bixbyite diindium trioxide (No. 206), ruthenium-for-indium substitution, charge +2, spin 3/2, on the In site with 6 O at a mean 2.18 Å, about S6 symmetry, nucleus: In with 6 O at 2.11 to 2.24 Å, 3.85 Å from the atom with the most spin, mean of 6 alike by PBEsol on HSE06 geometries => quadrupole coupling eQVzz/h of ¹¹⁵In -133 MHz, net spin on the atom (in its Voronoi cell) 0.003 electrons